formula & space group & system & functional & displacement d$_{max}$ of the most displaced host atom [angstrom] \\
\hline
rutile-type zirconium oxide & - & neutral O self-interstitial, supercell of 24 atoms & DFT (PBEsol) & 0.506 \\
monoclinic Li$_{6}$SbAsO$_{8}$ & P2 & neutral O vacancy (next to 1 As), supercell of 32 atoms & DFT (PBEsol) & 0.386 \\